First-principles data

| Crystal | Space group | Case | Method | Remark | Result | experiment |
|---|---|---|---|---|---|---|
| Hf2Zr3VN6 | C2 | -3% uniaxial strain along [010] | DFT (PBEsol) | - | density of states within about 0.4 eV of the Fermi energy 0.382 states/eV per atom; strain energy 11.18 meV/atom; uniaxial tensile stress (negative in compression) -10.92 GPa | - |
| tetragonal PbTiO3 | P4mm | +1.6% biaxial strain in the (110) plane | PBE+U | - | calculated energy band gap 2.24 eV | - |
| cubic FeMn | Pm-3m | -1.5% [111] uniaxial strain | DFT (PBEsol) | - | net spin moment 1.51 Bohr magnetons per atom | - |
| trigonal Ag2Cu3Ni3Pd4 | P3m1 | - | DFT (PBEsol) | - | theoretical density 10.56 g cm⁻³; mean nearest-neighbor separation 2.491 Å; cell parameter a 4.193 Å; lattice parameter c 10.41 Å; mean distance between the Pd site and its first-shell neighbors 2.738 Å | - |
| orthorhombic O8W3 | Cmmm | (001) in-plane biaxial strain of +0.75% | CHGNet 0.3.0 (machine-learned potential) | - | V/N 12.3 Å^3/atom | - |
| trigonal Al2GaN4Y | P3m1 | - | DFT (PBE) | - | frequency of the lowest Γ-point optical mode (negative values denote imaginary frequencies) 62.74 1/cm; mean high-frequency relative permittivity 6.038; isotropically averaged refractive index n(λ → ∞) 2.457; linear birefringence (e-ray index minus o-ray index) -0.113 | - |
| orthorhombic AsGa4P3 | Amm2 | - | DFT (PBE) | - | calculated energy band gap 1.34 eV | GaP0.75As0.25 (alloy, F-43m): band gap 2.12 eV (300 K, indirect, single-crystal epitaxial film, optical measurement) |
| orthorhombic CdO2Sn | Cmc21 | - | rev-vdW-DF2 | - | electron effective mass m* 0.24 m_e | - |
| rhombohedral Hf2O10Ti3 | R-3m | - | DFT (PBE) | - | directional harmonic mean hole mass ⟨1/mh*⟩⁻¹ 0.701 m_e | - |
| hexagonal Al2N3Sc | P63mc | strained +1.12% in shear between [1-100] and [11-20] | HSEsol | - | calculated minimum vertical band gap 4.491 eV | - |
| cubic Ag2NbO6Ta | Fm-3m | - | SevenNet-l3i5 (machine-learned potential) | - | formation energy from the elements -1.85 eV/atom | - |
| Cd4SeS3 | P4/mmm | - | DFT (r2SCAN) | doubtful: it includes the strain energy of another functional's geometry | formation energy from the elements -0.71 eV/atom | - |
| tetragonal CuIr | P4/mmm | - | SevenNet-l3i5 (machine-learned potential) | - | arithmetic mean of the Voigt and Reuss shear moduli 30.56 GPa; Hill Young's modulus EH 87.58 GPa; c11 326.2 GPa; c12 154.5 GPa; c13 194.6 GPa; c33 233.9 GPa | - |
| δ′-niobium nitride | - | -3% (10-10) biaxial strain, out-of-plane dimension fixed | PET-OMAD-S (machine-learned potential) | without LO-TO splitting | highest phonon wavenumber at q = 0 (without LO–TO splitting) 732 1/cm | - |
| orthorhombic PZT 50/50 (Pb2ZrTiO6) | Pmm2 | space group Pmm2 prior to optimization | SevenNet-l3i5 (machine-learned potential) | - | formation energy from the elements -2.37 eV/atom | - |
| rhombohedral CPTiW | R3m | (10-10) in-plane biaxial strain of +2.4% | DFT (PBEsol) | - | cell parameter a 3.115 Å; lattice parameter c 17.99 Å; theoretical density 8.880 g cm⁻³; mean nearest-neighbor separation 2.209 Å; shortest Ti nearest-neighbour distance 2.088 Å; distance from Ti to its farthest first-shell neighbor 2.121 Å | - |